First-principles data

Calculations on the reaction O-H* + GeCl4 → O-GeCl3* + HCl on a-SiO₂ with an OH site density of 4.1 sites/nm² (supercell area 1.45 nm², p_gas = 10 Pa) with transition-state theory on rev-vdW-DF2//r²SCAN+rVV10 (remark: this method missed its lab check on sticking probabilities; a higher saddle may lie on the way; one patch of a glass that a learned potential made; the adsorbed and transition states count from slightly different forms of the surface; the slab has a lower form) yield a log10 of the net rate per site in s⁻¹, ignoring competing reactions (150 °C) of -5.8, a log10 of the net rate per site in s⁻¹, ignoring competing reactions (250 °C) of -4.8, a log10 of the net rate per site in s⁻¹, ignoring competing reactions (350 °C) of -4.1 and a log10 of the net rate per site in s⁻¹, ignoring competing reactions (450 °C) of -3.6.
Calculations on the reaction Ru(C2H5)Cp(CO)2* + O* → Ru(cyclo[CCHCHCHCH])(C2H5)(CO)2* + OH* on Ru(10-15) with optB88-vdW//rev-vdW-DF2 (remark: this method puts whole depositions too far uphill) yield a reaction energy (each species adsorbed separately) of -0.95 eV.
Calculations on gaseous IrCp(CO)(NH3) (name: ammine(carbonyl)(cyclopentadienyl)iridium) with ωB97M-V//ωB97X-D3(BJ) yield a C 2p share of the orbital emptied by vertical ionization of 46 %, a Ir 5d share of the orbital emptied by vertical ionization of 44 %, a O 2p share of the orbital emptied by vertical ionization of 6 % and a root-mean-square radius of the orbital emptied by vertical ionization of 2.0 Å.
Calculations on GaEt3 adsorbed on fluorinated wurtzite ZnO(10-10), with 11.9 F per nm² (coverage 0.75 per nm², intact) with ωB97M-V//r²SCAN+rVV10 (remark: not checked against measurements; partly dissociated, with a bond stretched by over 18%; the surface is metastable, as it has a lower form; at best metastable, as a reacted form is lower in r2SCAN+rVV10; a bond of the surface opens) yield an adsorption energy (negative if bound) of -1.20 eV.
Calculations on Si on Hf's site next to interstitial O in monoclinic HfO2 (P21/c) (charge -1, spin 1/2, about C1 symmetry, nucleus: Hf with 8 O at 2.06 to 2.37 Å, 2.16 Å from the atom with the most spin) with r²SCAN on HSE06 geometries (remark: this charge is never the stable one; the isotropic part lacks core polarization) yield an isotropic ¹⁷⁷Hf hyperfine coupling a of -17.7 MHz and an axial ¹⁷⁷Hf hyperfine coupling b (A∥ = a + 2b) of -0.55 MHz.
With PBE0-D3(BJ)/SMD//B3LYP-D4, we obtain for aqueous-phase scission of the indium–phosphorus bond in InCl₂(H₂O)-PH₂ (a molecular model for InP) by the OH⁻ ion (hydrolysis reaction, 3 additional explicit waters, etchant concentration 1 mol/L) (remark: this method missed its lab check; includes the metal's uptake of water; the metal may hold too few waters) a Gibbs energy of the reactant complex relative to the separated reactants (25 °C) of -40.4 kJ/mol, a Gibbs energy of the first transition state relative to the separated reactants (3 H transfers, 25 °C) of 54.9 kJ/mol, a Gibbs energy of the intermediate relative to the separated reactants (with the bond whole and no new group other than water on the metal, 25 °C) of 2.1 kJ/mol, a Gibbs energy of the second transition state relative to the separated reactants (In-P breaks, 25 °C) of 10.5 kJ/mol and a Gibbs energy of the product complex relative to the separated reactants (25 °C) of 2.0 kJ/mol.
Calculations on a Zn atom (bonded to 4 O; 2.41 Å from the defect) at interstitial H (charge +1; as a hydroxyl; nearest metals Zn at 2.4 Å, In at 2.6 Å, In at 2.7 Å, Zn at 2.9 Å and Zn at 3.0 Å) in amorphous phase of InGaZnO₄ (3 K/ps quench) with r2SCAN meta-GGA (remark: not checked against measurements; a learned potential made the glass; without the cell's charged background, about 0.2 eV higher per unit of positive charge; with the core hole its sign may differ) yield an initial-state Zn 1s binding-energy shift (relative to its element's mean in the defect-free film) of 0.18 eV and an initial-state Zn 1s binding-energy shift (relative to the same atom without the defect) of 0.21 eV.
Calculations on the reaction Rh(acac)(CO)2* → Rh(acac)(CO)* + CO* on Al/Rh-terminated RhAl(110) (acac: acetylacetonate) with harmonic transition-state theory on RPBE//rev-vdW-DF2 yield a log10 of the forward rate constant in s⁻¹ (200 °C) of 12.6, a log10 of the forward rate constant in s⁻¹ (300 °C) of 12.9, a log10 of the forward rate constant in s⁻¹ (400 °C) of 13.1, a log10 of the backward rate constant in s⁻¹ (300 °C, per site at unit coverages) of 2.3 and a log10 of the reaction probability per collision from the gas (300 °C) of -4.1.
With r²SCAN+rVV10, we obtain for a 4-layer stack of MoSe2 in AbA BcB CaC AbA stacking (sites lettered from the bottom, anions in capitals, doped by two symmetric gates, carriers at 300 K, atoms held fixed) (remark: not checked against measurements) a share of the carriers on layer 3 from the bottom with 1×10¹³ holes per cm² of 0.45, a share of the carriers on layer 4 from the bottom with 1×10¹³ holes per cm² of 0.20, a share of the carriers on layer 1 from the bottom with 0.3×10¹³ holes per cm² of 0.04, a share of the carriers on layer 2 from the bottom with 0.3×10¹³ holes per cm² of 0.27, a share of the carriers on layer 3 from the bottom with 0.3×10¹³ holes per cm² of 0.49 and a share of the carriers on layer 4 from the bottom with 0.3×10¹³ holes per cm² of 0.20.
With ωB97M-V//ωB97X-D3(BJ), we obtain for the gas-phase dissociative electron attachment e⁻ + InH2Br → InHBr + H⁻ (remark: not checked against measurements) a thermochemical threshold energy at 0 K of 2.18 eV.
Calculations on a free pair of neutral vanadium atoms (lowest-lying state found, measured from the free-atom dissociation limit) with scalar-relativistic r²SCAN (remark: not checked against measurements) yield an interaction energy (0.2 Å apart) of 9954.5 eV, an interaction energy (0.25 Å apart) of 6181.5 eV, an interaction energy (0.3 Å apart) of 3978.3 eV, an interaction energy (0.35 Å apart) of 2658.6 eV, an interaction energy (0.4 Å apart) of 1851.6 eV and an interaction energy (0.45 Å apart) of 1341.1 eV.
Calculations on the reaction C5H13O2Si* → C3H7* + C2H6O2Si* at a full inhibitor layer of trimethoxy(propyl)silane (bound by Si(nPr)(OMe)3 → SiC5H13O2* + CH3O*; 1.7 per nm²) on clean TiN(100) surface (A = 1.78 nm² per cell) with r²SCAN+rVV10 (remark: this method missed its lab check on layers' densities and losses; the products may lie far above their lowest places) yield a reaction energy (to the adsorbed products) of 1.60 eV.
With r2SCAN meta-GGA, we obtain for a Zn atom (bonded to 3 O; to 4 O without the defect; 3.99 Å from the defect) at an O vacancy (charge +2; the missing O was bonded to 4 Zn; nearest metals Zn at 1.9 Å, Zn at 2.0 Å, Zn at 2.1 Å, Zn at 2.5 Å and Zn at 2.9 Å) in non-crystalline In-Zn oxide of metal composition In:Zn = 1:5 (remark: not checked against measurements; a learned potential made the glass; without the cell's charged background, about 0.2 eV higher per unit of positive charge; with the core hole its sign may differ) an initial-state Zn 1s binding-energy shift (relative to its element's mean in the defect-free film) of 1.02 eV and an initial-state Zn 1s binding-energy shift (relative to the same atom without the defect) of 0.80 eV.
Calculations on Pb on a lattice site in cubic rhodium metal (No. 225) with r²SCAN + defect scattering theory yield a residual resistivity in the dilute limit of 3.40 μΩ cm per at.%.
Calculations on the reaction chd* → cyclo[CH2CHCHCHCHCH]* + H* on Mo(110) precovered with 10.7 H per nm² (1.12 nm² cell, chd: 1,3-cyclohexadiene) with harmonic transition-state theory on optB88-vdW//rev-vdW-DF2 (remark: the same calculation in rev-vdW-DF2 missed its lab check on clean surfaces' barriers; may be too fast, as any rise to the separated fragments isn't counted) yield a log10 of the forward rate constant in s⁻¹ (200 °C) of 11.4, a log10 of the forward rate constant in s⁻¹ (300 °C) of 11.7 and a log10 of the forward rate constant in s⁻¹ (400 °C) of 11.9.
Calculations on the gas-phase reaction HfCpCl3 + Si(OH)(NH2)3 → Hf(OSi(NH2)3)Cl3 + CpH (second reactant: a molecular model of a silanol on nitride; surface modeled: silicon nitride) with ωB97X-D3(BJ) (remark: the new group bends back onto the metal, which a surface may not allow) yield a Hf-O distance (new bond in the first product) of 1.96 Å, a Hf-O Mayer bond order (new bond in the first product) of 1.05 and a Hirshfeld charge on the Hf in the first product of 0.66 e.
Calculations on gaseous [AgMe]2 with PBE0-D3(BJ) yield a shortest Ag-C distance (centre to ligand) of 2.085 Å, a longest Ag-C distance (centre to ligand) of 2.428 Å, an intrinsic atomic orbital charge on the central Ag of 0.46 e, a Bader charge on the central Ag of 0.34 e and a distance between the two central atoms of 2.666 Å.
Calculations on the gas-phase dissociation InF2I⁺ → InF2⁺ + I with ωB97M-V//ωB97X-D3(BJ) (remark: not checked against measurements) yield a dissociation energy at 0 K of 1.42 eV.
With DD-RSH-CAM, we obtain for substitutional Au on the Si site in orthorhombic disilicon dinitride oxide (No. 36) a zero phonon line (hole capture at charge -2) of 4.09 eV, a relaxation energy (hole capture at charge -2) of 0.74 eV, a mean phonon energy (hole capture at charge -2) of 97 meV, a lower bound on the Huang Rhys factor (hole capture at charge -2) of 7.6, a classical barrier to nonradiative capture (hole capture at charge -2) of 3.81 eV and an emission peak if radiative (hole capture at charge -2) of 3.35 eV.
With r2SCAN meta-GGA, we obtain for a Ga atom (bonded to 5 O; 3.86 Å from the defect) at interstitial H (charge -1; as a hydroxyl; nearest metals Ga at 2.3 Å, Zn at 2.4 Å, Ga at 2.5 Å, Ga at 2.6 Å and Ga at 2.7 Å) in non-crystalline Ga-Zn oxide of metal composition Ga:Zn = 5:1 (remark: such values missed their lab check; a learned potential made the glass; metals trap two of the electrons, and in HSE06 such forms are almost never as stable as charge +1; includes a lasting rearrangement of the glass) a quadrupole coupling C_Q of ⁷¹Ga of 16.3 MHz and a field-gradient asymmetry η of 0.07.
With r²SCAN+rVV10, we obtain for a free-standing (010) film of 6 cation layers cut from non-polar orthorhombic (Pbcn) Hf0.5Zr0.5O2 (indexed on a 4.9 × 5.7 × 5.2 Å cell, Hf and Zr in alternate planes, bare) (remark: this method missed its lab check) a change from the bulk in the spacing between cation layers 1 and 2 (counted from the face with the higher vacuum level) of -1.9 %, a change from the bulk in the spacing between cation layers 2 and 3 (counted from the face with the higher vacuum level) of -0.5 %, a change from the bulk in the spacing between cation layers 3 and 4 (counted from the face with the higher vacuum level) of -0.5 %, a change from the bulk in the spacing between cation layers 4 and 5 (counted from the face with the higher vacuum level) of -0.7 % and a change from the bulk in the spacing between cation layers 5 and 6 (counted from the face with the higher vacuum level) of -2.7 %.
With HSE06-D3(BJ)//r²SCAN+rVV10, we obtain for the etch step (*Si)SiCl3 → *SiCl + SiCl2(g) (SiCl2 leaving; once the site has reacted with 2 HCl) on Cl-terminated Si(100)-(2×1), one Cl per dimer atom (surface area of 1.18 nm² per cell) (remark: r2SCAN+rVV10 missed its lab check on barriers; includes the strain of a crowded layer) an activation barrier of 1.69 eV and a reverse barrier (from the adsorbed products) of 0.71 eV.
With DD-PBE0, we obtain for one F atom replacing one O atom in amorphous In-Ga-Zn oxide (In:Ga:Zn atomic ratio 5:1:3) (remark: a learned potential made the glass; not checked against measurements; the sites that gave a value needn't be typical) a standard deviation over sites of the reaction energy of filling the O vacancy (from ½F2, charge 0 when empty and +1 when filled, Fermi level at the conduction band minimum) of 0.40 eV and a standard deviation over sites of the reaction energy of filling the O vacancy (from ½F2, charge +2 when empty and +1 when filled, Fermi level at the conduction band minimum) of 0.30 eV.
Calculations on gaseous Sb(OH)2 (name: dihydroxoantimony) with binary-encounter-Bethe (BEB) theory on Hartree-Fock orbitals with an ωB97M-V threshold (remark: not checked against measurements) yield a peak total electron-impact ionization cross section of 7.55 Å² and an electron energy at the peak of the ionization cross section of 76 eV.
With PBEsol on HSE06 geometries, we obtain for C on N's site next to C on Si's site in β-Si3N4 (P63/m) (charge +2, spin 1/2, on the N site with 3 Si at a mean 1.73 Å, about Cs symmetry, nucleus: Si with 4 N at 1.71 to 1.80 Å, 4.1 Å from the atom with the most spin, mean of 2 alike) (remark: the isotropic part lacks core polarization) an isotropic ²⁹Si hyperfine coupling a of -12.9 MHz and an axial ²⁹Si hyperfine coupling b (A∥ = a + 2b) of -1.41 MHz.
With PBEsol + Boltzmann transport with a constant mean free path, we obtain for TaTe4 (P4/mcc) (r2SCAN structure) (remark: the same calculation in r2SCAN missed its lab check; without dispersion, so weakly bound layers or chains may lie too far apart; so anisotropic that a polycrystal's value can lie far from the mean) an apparent carrier density from the size of the mean Hall coefficient at 295 K of 0.444 ×10²² cm⁻³ and a Hall mobility at 295 K per nm of mean free path of 3.33 cm²/(V s).
Calculations on the bound F–vacancy pair, with the vacancy on the Al site, in tetragonal AlN₂Ti (No. 141) (F next to 1 Al and 2 Ti and 4 N, one Ti atom moved from its own site to a site of Al) with r2SCAN meta-GGA (remark: not checked against measurements; the lone vacancy reconstructs, with one Ti atom moved from its own site to a site of Al) yield a binding energy of interstitial F to the vacancy (positive if they attract, without zero-point energy) of 1.35 eV and a binding energy of interstitial F to the vacancy (positive if they attract, with zero-point energy) of 1.34 eV.
Calculations on an adlayer of NO on Si-terminated TaSi2(10-12) (1.53 nm² cell) with optB88-vdW//rev-vdW-DF2 (remark: not checked against measurements; the surface itself rearranges; at best metastable in rev-vdW-DF2; a forced packing, past saturation) yield a mean adsorption energy per adsorbate (negative if bound) (10.5 per nm²) of -1.89 eV.
Calculations on an F interstitial at the Σ3 (111)[11̄0] symmetric tilt grain boundary of CsCl-type NiAl (solute coverage 1.76 atoms/nm²) with r²SCAN + Landauer transport (remark: this method missed its lab check on pure metals' clean boundaries; may not be converged) yield a specific resistance added to the clean boundary's of 0.183 fΩ m², a specific resistance of 0.882 fΩ m², a mean electron reflection probability of 48.8 % and a Landauer conductance per area of 0.5532 ×10¹⁵ S/m².
With r²SCAN-D4//ωB97X-D3(BJ), we obtain for gaseous Mg(NCO)2 (name: bis(isocyanato)magnesium) (remark: not checked against measurements) a vertical ionization energy of 9.78 eV, an adiabatic ionization energy of 9.86 eV, a vertical electron affinity of 0.61 eV, an adiabatic electron affinity of 1.35 eV and an anion vertical detachment energy of 2.18 eV.
With HSE06 hybrid DFT, we obtain for C on Al's site in wurtzite AlN (P63mc) (charge 0, spin 1/2, about Cs symmetry, nucleus: N with 1 C at 1.49 Å and 3 Al at 1.94 to 2.00 Å, 1.49 Å from the atom with the most spin, mean of 2 alike) an isotropic ¹⁴N hyperfine coupling a of -2.63 MHz, an axial ¹⁴N hyperfine coupling b (A∥ = a + 2b) of 2.82 MHz, a quadrupole coupling eQVzz/h of ¹⁴N of 3.30 MHz, a field-gradient asymmetry η of 0.14, a net spin on the atom (in its Voronoi cell) of 0.045 electrons and a net s spin on the atom (in its PAW sphere) of -0.001 electrons.
With r2SCAN meta-GGA, we obtain for the H interstitial in fluorite calcium fluoride (charge -1, atom: F with 4 Ca at 2.25 to 2.34 Å, 2.5 Å from the defect) a Bader charge of F (ground state) of -0.85 e and a change in the Bader charge of F (from the perfect crystal) of 0.00 e.